First-principles data

amorphous SiO2 with 4.1 OH per nm², reaction O-H* + Mo(NMe2)4 → O-Mo(NMe2)3* + HNMe2 (Mo(NMe2)4 = tetrakis(dimethylamido)molybdenum) at a full inhibitor layer of acetic acid (bound by AcOH + OH* → C2H3O2* + H2O; 3.4 per nm²), 1.45 nm² cell, gas at 10 Pa by transition-state theory on rev-vdW-DF2//r2SCAN+rVV10 (remark: not checked against measurements; from a constrained structure, not a true saddle; one patch of a glass that a learned potential made; the slab has a lower form; with estimated vibrations) → log10 of the rate constant of the reaction from the adsorbed state in s⁻¹ (250 °C) 3.2